the reaction Ru(EtCp)(dmpd)* → Ru(EtCp)* + dmpd* on Ru(0001) precovered with 7.5 CO per nm², 1.59 nm² cell, dmpd: 2,4-dimethylpentadienyl by harmonic transition-state theory on r²SCAN+rVV10//rev-vdW-DF2 (remark: the same calculation in rev-vdW-DF2 missed its lab check on clean surfaces' barriers; the barrier may be too high, as the path starts above the reactants' lowest state; any barrier to entering the layer is left out; DFT didn't follow the whole path; may be too fast, as any rise to the separated fragments isn't counted) -> log10 of the reactive sticking probability at 300 °C, assuming no blocking by the layer -0.4
splitting of surface-bound H2O2 into surface-bound OOH and H on the rhodium (111) surface already carrying 1.9 cyclopentadienyl ligands per square nanometer, in-plane cell area 1.57 nm² by harmonic transition-state theory on RPBE//rev-vdW-DF2 (remark: any barrier to entering the layer is left out; may be too fast, as any rise to the separated fragments isn't counted; a reactant or product has no intact minimum; further bonds break past the saddle) -> log10 of the reactive sticking probability at 300 °C, assuming no blocking by the layer -6.6
the reaction HCOOH* → COOH* + H* on Mo(321) precovered with 6.3 Br per nm², 1.11 nm² cell by harmonic transition-state theory on rev-vdW-DF2 (remark: this method missed its lab check on clean surfaces' barriers; any barrier to entering the layer is left out) -> log10 of the reactive sticking probability at 300 °C, assuming no blocking by the layer -0.5
reaction Ir(cod)(Cp)* → Ir(cyclo[CCH2CH2CHCHCH2CH2CH])(Cp)* + H* on Ir(211) precovered with 7.7 NH per nm², 1.82 nm² cell, cod: 1,5-cyclooctadiene by harmonic transition-state theory on rev-vdW-DF2 (remark: this method missed its lab check on clean surfaces' barriers; any barrier to entering the layer is left out; may be too fast, as any rise to the separated fragments isn't counted) -> log10 of the reactive sticking probability at 300 °C, assuming no blocking by the layer -4.5